Simulation summary

Within r²SCAN, sulvanite-type copper vanadium telluride is found to have a calculated E$_g$ of 0.75 eV.
F8 Na2 U1 in I4/mmm, #139 was studied in r²SCAN+U, where its net magnetization equals 0.00 μB/atom.
MnCu$_3$Ge in P4/nmm was studied in GGA-PBE, where its formation enthalpy equals 0.09 eV/atom.
NH$_4$WCl$_4$ in C2 was studied in r²SCAN+rVV10, where its D$_{calc}$ equals 3.67 g/cm^3, its signed distance to the hull of all other phases (positive above) equals 20 meV/atom and its cohesive energy equals 3.60 eV/atom.
Ba$_2$CdAs$_2$ in Ibam was studied in r²SCAN, where its net magnetization equals 0.00 μB/atom.
uranium borocarbide in Pnma (compare: structure) was studied in GGA-PBE, where its PBE-optimized volume equals 11.83 Å3/atom, its PBE formation energy equals -0.432 eV/atom and its maximum atomic magnetic moment (PBE) equals 0.00 μ_B.
KCuNiSe$_2$ in I$\bar{4}$m2 was studied in r²SCAN, where its formation enthalpy equals -0.62 eV/atom.
Within HSE, KNa$_5$Bi$_2$ in R3m is found to have a calculated E$_g$ of 0.14 eV.
W$_2$Ru$_5$SnB$_2$ in P4/mbm was studied in GGA-PBE, where its D$_{calc}$ equals 12.70 g/cm^3, its signed distance to the hull of all other phases (positive above) equals 46 meV/atom, its cohesive energy equals 6.77 eV/atom and its electronic density of states at the Fermi level N(E$_F$) equals 0.42 per eV per atom.
Within r²SCAN, YNb4N5 in R-3m (no spin) is found to have a formation enthalpy of -1.41 eV/atom.
trivanadium pentoxide in Cmc2$_1$ was studied in a test of r²SCAN+U's magnetic order (no splitting calculated), where its HSE06 mean altermagnetic band splitting equals 0.000 eV.
Within r²SCAN+D4, Sb(ClO$_2$)Cl$_2$ in C2/c is found to have a calculated smallest valence-to-conduction band separation at the same k-point of 2.17 eV.